IrAl (Pm-3m, No. 221), S trapped at a vacancy of Ir, S with 8 Al and 1 Ir neighbors; r2SCAN (remark: not checked against measurements; the real crystal is probably full of vacancies, unlike this ideal one; the small cell strains the interstitial, raising its energy); interstitial S–vacancy binding energy without zero-point correction (positive = attractive) 3.69 eV; binding energy E_b between the vacancy and the S interstitial (zero-point vibrations included, positive if binding is favourable) 3.73 eV